Computed values

With r2SCAN+SOC, we obtain for TiRh2Pd [P4/mmm, No. 123] a density of states within about 0.4 eV of the Fermi energy of 0.791 states/eV per atom.
Calculations on Rb2CoSe2 [Ibam] with PBE0 (remark: not the ground state) yield a calculated width of the largest electronic gap close to E_F of 3.336 eV, a calculated energy gap between occupied and unoccupied states of 3.336 eV and a max. atomic spin moment m_s of 2.614 Bohr magnetons.
Calculations on a neutral B vacancy (site 1 of 3) in Al2B5N7 [Cm] (42-atom cell, from the pure elements) with MACE-MPA-0 (machine-learned potential) (remark: doubtful: it includes the strain energy of another functional's geometry) yield a defect formation enthalpy ΔH_f of 5.34 eV.
Calculations on the (100) surface of La2NiAl4Ge2 [I4/mmm] (6.3 Å film) with HSE (remark: doubtful: it includes the strain energy of another functional's geometry) yield a surface energy per unit area of 1.11 J m⁻².
Calculations on Ti substituting for Mn in V3MnGa2C2 [P3m1] (1 in 4) with r²SCAN (remark: doubtful) yield a total magnetization of the cell of 8.345 Bohr magnetons.
Calculations on Zr2TiIr2In3 [Amm2, No. 38] with HISS yield a density of states within about 0.2 eV of the Fermi energy of 0.152 states/eV per atom.
With HSE, we obtain for zinc oxide (ZnO) [I4/m, No. 87] a lattice parameter a of 8.238 angstrom, a c of 3.371 angstrom, a mass density of 4.726 g/cm^3, a mean nearest-neighbor separation of 1.913 angstrom and a shortest interatomic contact of 1.913 angstrom. Experimentally, ZnO (hexagonal, P63mc) has a density of 5.66 g/cm³.
With r²SCAN, we obtain for Zr7As4 [P-1, No. 2] a lattice parameter a of 3.704 angstrom, a b of 8.340 angstrom and a c of 15.11 angstrom.
Calculations on a neutral N vacancy (next to 2 Sc and 4 Y) in Y2Sc3InN6 [P2/m] (24-atom cell, from the pure elements) with HSE (remark: doubtful: it includes the strain energy of another functional's geometry) yield a defect formation enthalpy ΔH_f of 4.07 eV.
Calculations on In2Al3As4Sb [Imm2, No. 44] with HSE yield an average volume per atom of 26.2 Å3/atom.
Calculations on the (11-20) surface of Ni2AgIn2 [P-3m1] (8.6 Å film) with r²SCAN yield a mean nearest-neighbor separation of 2.569 angstrom, an extent of the slab's atomic coordinates along the surface normal of 6.862 angstrom and a shortest interatomic contact of 2.512 angstrom.
Calculations on a Nb-for-Pb substitution (site 1 of 2) in lead(II,IV) oxide (Pb3O4) [Pbam, No. 55] (1 in 12) with OFR2 yield a calculated energy gap between occupied and unoccupied states of 0.000 eV.